| Compound | Space group | Case | Functional | Remark | Result |
|---|---|---|---|---|---|
| W3NbMo2Pt2 | I212121 | - | DFT-PBEsol | - | density 16.43 g/cm³; mean distance to the nearest neighbour 2.761 Å; lattice constant a 5.629 Å; lattice constant b 5.629 Å; lattice constant c 15.64 Å; mean distance from Mo to its 12 nearest neighbours 2.793 Å |
| WRh2Cu | I4/mmm | (100) surface, 9.6 Å film | MS1 | doubtful: it includes the strain energy of another functional's geometry | surface energy 2.92 J/m² |
| monoclinic In$_4$AlP$_2$As$_3$(010) slab | No. 8 | 8.4 Å film | DFT (LDA) | - | electron affinity 4.14 eV |
| Li4OsH6 | R-3c | Rh substituting for Os, 1 in 4 | DFT (r2SCAN) | - | computed widest gap near the Fermi level 2.433 eV; computed gap between filled and empty levels 0.000 eV |
| rhombohedral Ta$_3$C$_2$(10-11) slab | No. 167 | 9.0 Å film | TM | - | work function 3.73 eV |
| ScSnF5 | C2/c | - | hybrid DFT (HSE06) | - | computed widest gap near the Fermi level 5.074 eV; computed gap between filled and empty levels 5.074 eV |
| InAl6P4As3 | R3m | neutral In-on-Al antisite (site 3 of 6), 42-atom cell, from the pure elements | hybrid DFT (HSE06) | - | formation energy 0.66 eV |
| orthorhombic Co$_2$PtNi$_3$(010) slab | No. 38 | 3.9 Å film | DFT-PBEsol | - | density of states within about 0.2 eV of the Fermi level 1.578 states/eV per atom; spin polarisation near the Fermi level -76.11 %; largest spin moment on one atom 2.018 μB |
| monoclinic In$_2$GaAlP$_4$ | No. 7 | neutral $\mathrm{In_{P}}$ (next to 1 Al, 2 Ga and 1 In), 32-atom cell, from the pure elements | MACE-MPA-0 (machine-learned potential) | - | formation energy 1.73 eV |
| Mg7Sn | I4/mmm | Bi substituting for Sn, 1 in 9 | DFT (LDA) | doubtful: it includes the strain energy of another functional's geometry | substitution energy 0.14 eV |
| B8 AlAs | - | $\mathrm{Ge_{As}}$, 1 in 36 | hybrid DFT (HSE06) | - | density of states within about 0.4 eV of the Fermi level 0.170 states/eV per atom |
| AgBSe$_2$ | - | neutral $\mathrm{Ag_{Se}}$ (3-fold site) in a sheet, 32-atom cell | DFT (r2SCAN) | doubtful | ionization energy 4.50 eV |
| orthorhombic TiRh$_5$ | No. 65 | - | r²SCAN+D3(BJ) | - | volume 13.7 Å³ per atom |
| TiTa2NbC4 | P4/mmm | (110) surface, 8.8 Å film | DFT (r2SCAN) | - | work function 3.53 eV |
| monoclinic Sr$_6$Si$_2$SO | No. 12 | - | DFT (r2SCAN) | - | volume 29.7 Å³ per atom |
| trigonal ordered In$_{0.375}$Ga$_{0.625}$Se | No. 156 | neutral $\mathrm{Vac_{Ga}}$ (site 3 of 5), 64-atom cell | DFT (LDA) | doubtful | net spin moment of the cell 0.299 μB; largest spin moment on one atom 0.021 μB |
| monoclinic Hf$_2$ZrSn$_2$S$_{10}$ | No. 8 | neutral $\mathrm{Zr_{Sn}}$ (site 2 of 2), 30-atom cell, from the pure elements | rVV10 | doubtful: it relaxed to a cell whose proportions differ from the given one's by over 8% | formation energy -3.76 eV |
| Au$_3$Sb$_2$ | - | slab cut parallel to the (0001) plane, about 8 Å thick, with Ni for the outermost Au | DFT (r2SCAN) | - | density of states within about 0.2 eV of the Fermi level 0.719 states/eV per atom |
| BeCdSeTe | P3m1 | - | MS1 | - | volume 25.6 Å³ per atom |
| cubic YbIr$_2$ | No. 227 | $\mathrm{Ca_{Yb}}$, 1 in 8 | OFR2 | doubtful: it includes the strain energy of another functional's geometry | substitution energy 0.72 eV |
| TlHClBr | Cm | (010) surface, 7.5 Å film | PET-OMAD-S (machine-learned potential) | - | surface energy 0.09 J/m² |
| GeTe | - | 2D sheet | sX-LDA | - | electron affinity 4.10 eV |
| SnS2 | Fd-3m | Cu substituting for Sn, 6.25% Cu | rVV10+U | - | net spin moment of the cell 0.996 μB; largest spin moment on one atom 0.260 μB |
| rhombohedral Sc$_2$GeTe(11-20) slab | No. 160 | 5.9 Å film | DFT (r2SCAN) | doubtful: the gap is so narrow that the bands may be crossed or inverted | computed smallest direct gap 0.207 eV |